Simulation summary

| Formula | Symmetry | Method | Atomic volume [Å^3/atom] |
|---|---|---|---|
| S2ScTl | #164 | r2SCAN meta-GGA | 24 |
| Os2SiYb | #63 | r2SCAN meta-GGA | 16 |